Computed values

The Li(i)^{0} defect in rock-salt YN (Y-rich environment, 32 atoms per supercell) was studied in MACE-MPA-0 (machine-learned potential), where its defect formation energy equals 2.15 eV. Within BLYP, orthorhombic Bi2CdO6 (Pmn2_1, no. 31) (remark: doubtful: it includes the strain energy of another functional's geometry) is found to have a formation energy per atom of -0.68 eV atom⁻¹. The V(Rb)^{0} defect in rhombohedral ordered Cs0.5Rb0.5H (R-3m, no. 166) (pure-element reservoirs, 28-atom supercell) was studied in DFT (PBEsol) (remark: doubtful), where its defect formation energy equals 2.54 eV. Within r2SCAN meta-GGA, the cubic PbAg (110) surface (Pm-3m, no. 221) (10.4 Å slab) is found to have a vacuum work function of 4.06 eV. Within optB88-vdW, the Co(Pd) defect (next to 4 Ni and 8 Pd) in monoclinic Ni5Pd3 (Pm, no. 6) (Co doping level: 16.7%) is found to have a density of states N(E) averaged over approximately E_F ± 0.4 eV of 1.571 states/eV per atom, a spin polarisation in the vicinity of the Fermi level of -68.10 %, a total magnetization of the cell of 9.906 μB and a maximum site-projected spin moment of 1.875 μB. Within DFT-LDA, the (11-20) surface of CdMgSTe (P3m1) (8.6 Å film) is found to have an electron affinity χ of 4.26 eV. Within r2SCAN meta-GGA, a neutral Mg vacancy (site 1 of 2) in Mg4GeSiO8 (P3m1) (28-atom cell) is found to have an average outward breathing displacement of the defect's nearest neighbours of 0.132 Å and a greatest distance moved by any host atom of 0.167 Å. The Li(Zn) defect in rhombohedral ordered Mg0.8Zn0.2O (R-3m, no. 166) (1-in-4 replacement) was studied in SevenNet-l3i5 (machine-learned potential), where its ΔE_sub equals -0.50 eV. The Pb(Bi) defect in rhombohedral RuBiO3 (R3c, no. 161) (1-in-6 replacement) was studied in PET-MAD-S 1.6 (machine-learned potential), where its ΔE_sub equals -0.20 eV. The (001) surface of AgAsO2 (C2) (6.3 Å film) was studied in WC, where its E_vac − E_VBM equals 5.15 eV. The Ni(Pd)^{0} defect in monoclinic Ni2Pd2CoFe5 (P2/m, no. 10) (30-atom supercell) was studied in DFT (PBE), where its density of states N(E) averaged over approximately E_F ± 0.4 eV equals 0.857 states/eV per atom, its spin polarisation in the vicinity of the Fermi level equals -59.45 %, its total magnetization of the cell equals 52.71 μB and its maximum site-projected spin moment equals 2.872 μB. Within MACE-MPA-0 (machine-learned potential), tetragonal ordered La3In4I0.5Cl0.5 (I4/m, no. 87) is found to have a B_0 of 52 GPa. Within r2SCAN meta-GGA, orthorhombic Mo2WTaP4 (Pmm2, no. 25) is found to have a formation energy per atom of -0.70 eV atom⁻¹. the trigonal Al2GaAsSb2 (11-20) surface (P3m1, no. 156) (4.3 Å slab) was studied in HSE06@PBE, where its calculated E_g^dir equals 2.102 eV. Within DFT (PBE), the S(i)^{0} defect in rhombohedral LuKS2 (R-3m, no. 166) (pure-element reservoirs, 28-atom supercell) is found to have a defect formation energy of 1.61 eV. the tetragonal Pb2Rh (101) surface (I4/mcm, no. 140) (6.6 Å slab) was studied in optB88-vdW (remark: doubtful: it includes the strain energy of another functional's geometry), where its surface energy γ equals 0.58 J m-2. Within rev-vdW-DF2, a nanosheet of 2H-WSSe (3 monolayers) (remark: doubtful) is found to have an E_vac − E_VBM of 3.78 eV. monoclinic ordered Ge0.25Si0.75 (C2/m, no. 12) was studied in DFT (PBEsol), where its formation energy per atom equals 0.01 eV atom⁻¹. A neutral O vacancy in layered LiTiO2 (R-3m) (28-atom cell, from the pure elements) was studied in MACE-MPA-0 (machine-learned potential), where its defect formation energy equals 5.75 eV. Within r2SCAN+D4, the orthorhombic In2NP (110) surface (Pmc2_1, no. 26) (10.0 Å slab) is found to have an electron affinity χ of 4.48 eV. the rhombohedral SnPbSSe (11-20) surface (R3m, no. 160) (8.5 Å slab) was studied in DFT (PBE), where its electron affinity χ equals 3.45 eV. Within DFT (PBEsol), the orthorhombic GaAu (010) surface (Pnma, no. 62) (5.6 Å slab) (remark: doubtful: it includes the strain energy of another functional's geometry) is found to have a surface energy γ of 0.96 J m-2. Within r2SCAN meta-GGA, the orthorhombic SnMnCu2 (001) surface (Cmcm, no. 63) (6.5 Å slab) (remark: doubtful: it includes the strain energy of another functional's geometry) is found to have a surface energy γ of 0.89 J m-2. Within DFT (PBE), the L12 MnNi3 (111) surface (6.1 Å slab) is found to have a total magnetic moment per atom of 1.32 μ_B/atom.